{"formula": "BaNiSb", "sg": "P213", "xc": "r²SCAN+rVV10", "imaginary dielectric function ε_2 (interband only) at 0.5 eV": 63, "imaginary dielectric function ε_2 (interband only) at 0.75 eV": 8.5, "imaginary dielectric function ε_2 (interband only) at 1 eV": 11, "imaginary dielectric function ε_2 (interband only) at 1.25 eV": 19, "imaginary dielectric function ε_2 (interband only) at 1.5 eV": 21, "imaginary dielectric function ε_2 (interband only) at 2 eV": 12}
{"formula": "Y2Pd9Pt", "sg": "P4/mmm", "xc": "r²SCAN", "imaginary dielectric function ε_2 (interband only) at 0.5 eV": 56, "imaginary dielectric function ε_2 (interband only) at 0.75 eV": 47, "imaginary dielectric function ε_2 (interband only) at 1 eV": 50, "imaginary dielectric function ε_2 (interband only) at 1.25 eV": 30, "imaginary dielectric function ε_2 (interband only) at 1.5 eV": 25, "imaginary dielectric function ε_2 (interband only) at 2 eV": 13}
{"formula": "Sc2ReSi2", "sg": "P4/mbm", "xc": "r²SCAN", "imaginary dielectric function ε_2 (interband only) at 3 eV": 13, "imaginary dielectric function ε_2 (interband only) at 5 eV": 8.3}
{"formula": "Zr3PtAl3", "sg": "Cmcm", "xc": "r²SCAN", "imaginary dielectric function ε_2 (interband only) at 0.5 eV": 52, "imaginary dielectric function ε_2 (interband only) at 0.75 eV": 41, "imaginary dielectric function ε_2 (interband only) at 1 eV": 32, "imaginary dielectric function ε_2 (interband only) at 1.25 eV": 25, "imaginary dielectric function ε_2 (interband only) at 1.5 eV": 23, "imaginary dielectric function ε_2 (interband only) at 2 eV": 16}
{"formula": "HfRuPt2", "sg": "P4/mmm", "xc": "r²SCAN", "imaginary dielectric function ε_2 (interband only) at 3 eV": 31, "imaginary dielectric function ε_2 (interband only) at 5 eV": 12}
{"formula": "V8C2N", "sg": "C2/m", "xc": "r²SCAN", "imaginary dielectric function ε_2 (interband only) at 3 eV": 20, "imaginary dielectric function ε_2 (interband only) at 5 eV": 8.5}
{"formula": "Ti3Mn2Ru", "sg": "P4/mmm", "xc": "r²SCAN", "imaginary dielectric function ε_2 (interband only) at 0.5 eV": 66, "imaginary dielectric function ε_2 (interband only) at 0.75 eV": 50, "imaginary dielectric function ε_2 (interband only) at 1 eV": 33, "imaginary dielectric function ε_2 (interband only) at 1.25 eV": 25, "imaginary dielectric function ε_2 (interband only) at 1.5 eV": 24, "imaginary dielectric function ε_2 (interband only) at 2 eV": 21}
{"formula": "Ti2NbB6", "sg": "P6/mmm", "xc": "r²SCAN", "imaginary dielectric function ε_2 (interband only) at 0.5 eV": 17, "imaginary dielectric function ε_2 (interband only) at 0.75 eV": 21, "imaginary dielectric function ε_2 (interband only) at 1 eV": 22, "imaginary dielectric function ε_2 (interband only) at 1.25 eV": 20, "imaginary dielectric function ε_2 (interband only) at 1.5 eV": 20, "imaginary dielectric function ε_2 (interband only) at 2 eV": 20}
{"formula": "Zr3NbAl12", "sg": "P4mm", "xc": "r²SCAN", "imaginary dielectric function ε_2 (interband only) at 3 eV": 18, "imaginary dielectric function ε_2 (interband only) at 5 eV": 14}
{"formula": "MoCoNi2", "sg": "I-4m2", "xc": "r²SCAN", "imaginary dielectric function ε_2 (interband only) at 3 eV": 29, "imaginary dielectric function ε_2 (interband only) at 5 eV": 7.3}
{"formula": "ThPtAs", "sg": "P3m1", "xc": "r²SCAN", "imaginary dielectric function ε_2 (interband only) at 3 eV": 15, "imaginary dielectric function ε_2 (interband only) at 5 eV": 11}
{"formula": "Ta2PdTe5", "sg": "Cmcm", "xc": "r²SCAN+rVV10", "imaginary dielectric function ε_2 (interband only) at 3 eV": 9.7, "imaginary dielectric function ε_2 (interband only) at 5 eV": 8.5}
{"formula": "V6IrSi", "sg": "Pm-3", "xc": "r²SCAN", "imaginary dielectric function ε_2 (interband only) at 3 eV": 18, "imaginary dielectric function ε_2 (interband only) at 5 eV": 11}
{"formula": "Y2ZrN3", "sg": "I4/mmm", "xc": "r²SCAN", "imaginary dielectric function ε_2 (interband only) at 3 eV": 2.8, "imaginary dielectric function ε_2 (interband only) at 5 eV": 4.9}
{"formula": "LaMg5Ni", "sg": "Cmcm", "xc": "r²SCAN", "imaginary dielectric function ε_2 (interband only) at 0.5 eV": 82, "imaginary dielectric function ε_2 (interband only) at 0.75 eV": 75, "imaginary dielectric function ε_2 (interband only) at 1 eV": 47, "imaginary dielectric function ε_2 (interband only) at 1.25 eV": 45, "imaginary dielectric function ε_2 (interband only) at 1.5 eV": 34, "imaginary dielectric function ε_2 (interband only) at 2 eV": 21}
{"formula": "CaIrGa3Al", "sg": "Pmma", "xc": "r²SCAN", "imaginary dielectric function ε_2 (interband only) at 3 eV": 19, "imaginary dielectric function ε_2 (interband only) at 5 eV": 8.6}
{"formula": "Ba2Pd6GeBi", "sg": "C2/m", "xc": "r²SCAN", "imaginary dielectric function ε_2 (interband only) at 0.5 eV": 47, "imaginary dielectric function ε_2 (interband only) at 0.75 eV": 29, "imaginary dielectric function ε_2 (interband only) at 1 eV": 19, "imaginary dielectric function ε_2 (interband only) at 1.25 eV": 19, "imaginary dielectric function ε_2 (interband only) at 1.5 eV": 17, "imaginary dielectric function ε_2 (interband only) at 2 eV": 18}
{"formula": "SrPtSnGe2", "sg": "I4mm", "xc": "r²SCAN", "imaginary dielectric function ε_2 (interband only) at 0.5 eV": 56, "imaginary dielectric function ε_2 (interband only) at 0.75 eV": 26, "imaginary dielectric function ε_2 (interband only) at 1 eV": 20, "imaginary dielectric function ε_2 (interband only) at 1.25 eV": 24, "imaginary dielectric function ε_2 (interband only) at 1.5 eV": 16, "imaginary dielectric function ε_2 (interband only) at 2 eV": 15}
{"formula": "Pd2AsO6", "sg": "P42/mnm", "xc": "r²SCAN", "imaginary dielectric function ε_2 (interband only) at 3 eV": 6.4, "imaginary dielectric function ε_2 (interband only) at 5 eV": 5.7}
{"formula": "SrCa2Ga2", "sg": "P4/mbm", "xc": "r²SCAN", "imaginary dielectric function ε_2 (interband only) at 0.5 eV": 44, "imaginary dielectric function ε_2 (interband only) at 0.75 eV": 24, "imaginary dielectric function ε_2 (interband only) at 1 eV": 21, "imaginary dielectric function ε_2 (interband only) at 1.25 eV": 18, "imaginary dielectric function ε_2 (interband only) at 1.5 eV": 19, "imaginary dielectric function ε_2 (interband only) at 2 eV": 21}
{"formula": "L12 NbRu3", "sg": "Pm-3m", "xc": "r²SCAN", "imaginary dielectric function ε_2 (interband only) at 0.5 eV": 115, "imaginary dielectric function ε_2 (interband only) at 0.75 eV": 54, "imaginary dielectric function ε_2 (interband only) at 1 eV": 54, "imaginary dielectric function ε_2 (interband only) at 1.25 eV": 35, "imaginary dielectric function ε_2 (interband only) at 1.5 eV": 27, "imaginary dielectric function ε_2 (interband only) at 2 eV": 26}
{"formula": "W3CrB2", "sg": "Fmm2", "xc": "r²SCAN", "imaginary dielectric function ε_2 (interband only) at 3 eV": 21, "imaginary dielectric function ε_2 (interband only) at 5 eV": 13}
{"formula": "Rh2AuSi", "sg": "P4/mmm", "xc": "r²SCAN", "imaginary dielectric function ε_2 (interband only) at 0.5 eV": 38, "imaginary dielectric function ε_2 (interband only) at 0.75 eV": 27, "imaginary dielectric function ε_2 (interband only) at 1 eV": 22, "imaginary dielectric function ε_2 (interband only) at 1.25 eV": 24, "imaginary dielectric function ε_2 (interband only) at 1.5 eV": 26, "imaginary dielectric function ε_2 (interband only) at 2 eV": 22}
{"formula": "Cu5Te2S2", "sg": "C2/m", "xc": "r²SCAN", "imaginary dielectric function ε_2 (interband only) at 0.5 eV": 20, "imaginary dielectric function ε_2 (interband only) at 0.75 eV": 17, "imaginary dielectric function ε_2 (interband only) at 1 eV": 11, "imaginary dielectric function ε_2 (interband only) at 1.25 eV": 7.1, "imaginary dielectric function ε_2 (interband only) at 1.5 eV": 11, "imaginary dielectric function ε_2 (interband only) at 2 eV": 12}
{"formula": "CaScSn6", "sg": "P4/mmm", "xc": "r²SCAN", "imaginary dielectric function ε_2 (interband only) at 3 eV": 12, "imaginary dielectric function ε_2 (interband only) at 5 eV": 5.9}
{"formula": "La4ScZn5", "sg": "P4/mmm", "xc": "r²SCAN", "imaginary dielectric function ε_2 (interband only) at 3 eV": 8.0, "imaginary dielectric function ε_2 (interband only) at 5 eV": 5.9}
{"formula": "Ta4SiP", "sg": "P4/mcc", "xc": "r²SCAN", "imaginary dielectric function ε_2 (interband only) at 0.5 eV": 58, "imaginary dielectric function ε_2 (interband only) at 0.75 eV": 39, "imaginary dielectric function ε_2 (interband only) at 1 eV": 33, "imaginary dielectric function ε_2 (interband only) at 1.25 eV": 29, "imaginary dielectric function ε_2 (interband only) at 1.5 eV": 24, "imaginary dielectric function ε_2 (interband only) at 2 eV": 22}
{"formula": "Y8AsTe4Se3", "sg": "R-3m", "xc": "r²SCAN+rVV10", "imaginary dielectric function ε_2 (interband only) at 0.5 eV": 78, "imaginary dielectric function ε_2 (interband only) at 0.75 eV": 22, "imaginary dielectric function ε_2 (interband only) at 1 eV": 8.0, "imaginary dielectric function ε_2 (interband only) at 1.25 eV": 9.5, "imaginary dielectric function ε_2 (interband only) at 1.5 eV": 18, "imaginary dielectric function ε_2 (interband only) at 2 eV": 6.0}
{"formula": "La2YRh4Ga3", "sg": "P-4m2", "xc": "r²SCAN", "imaginary dielectric function ε_2 (interband only) at 0.5 eV": 62, "imaginary dielectric function ε_2 (interband only) at 0.75 eV": 25, "imaginary dielectric function ε_2 (interband only) at 1 eV": 28, "imaginary dielectric function ε_2 (interband only) at 1.25 eV": 27, "imaginary dielectric function ε_2 (interband only) at 1.5 eV": 24, "imaginary dielectric function ε_2 (interband only) at 2 eV": 21}
{"formula": "Sc4ZrP5", "sg": "Immm", "xc": "r²SCAN", "imaginary dielectric function ε_2 (interband only) at 3 eV": 12, "imaginary dielectric function ε_2 (interband only) at 5 eV": 9.8}
{"formula": "Pd8Bi2Te", "sg": "C2/m", "xc": "r²SCAN", "imaginary dielectric function ε_2 (interband only) at 3 eV": 12, "imaginary dielectric function ε_2 (interband only) at 5 eV": 6.2}
{"formula": "Sc3CuAu2In3", "sg": "P-62m", "xc": "r²SCAN", "imaginary dielectric function ε_2 (interband only) at 0.5 eV": 8.2, "imaginary dielectric function ε_2 (interband only) at 0.75 eV": 17, "imaginary dielectric function ε_2 (interband only) at 1 eV": 62, "imaginary dielectric function ε_2 (interband only) at 1.25 eV": 42, "imaginary dielectric function ε_2 (interband only) at 1.5 eV": 27, "imaginary dielectric function ε_2 (interband only) at 2 eV": 21}